DFT results

According to HSE06, SrSiS3 [#14] has a calculated band gap of 4.2 eV.

At the HSE06 level, CuTe2Cl [#14] shows a calculated band gap of 1.2 eV. In the lab, CuTe2Cl (P21/c) shows an optical gap of 1.2 eV (single crystal, 298 K, spectral reflectance).

According to HSE06, Mn3FeAsSe3 [#8] has a calculated band gap of 1.7 eV.

According to r2SCAN, Ca2Rh2In [#15] has a calculated band gap of 0.0 eV.

At the HSE06 level, NaInF4 [#65] shows a calculated band gap of 6.8 eV.

At the an optimally tuned hybrid with spin-orbit coupling level, CsAg3TiS4 [#215] shows a calculated band gap of 2.9 eV.

At the r2SCAN level, Cu2ZnTcO6 [#1] shows a calculated band gap of 0.1 eV.

At the r2SCAN+rVV10 level, Rb2ZnF4 [#55] shows a calculated band gap of 5.0 eV.

According to DD-r2SCANH, KBO2 [#122] has a calculated band gap of 10.4 eV.

At the r2SCAN level, U4BeBN2 [#160] shows a calculated band gap of 0.0 eV.

At the HSE06 level, NaBiF4 [#143] shows a calculated band gap of 6.4 eV.

At the HSE06 level, TiTcS2Br2 [#44] shows a calculated band gap of 1.5 eV.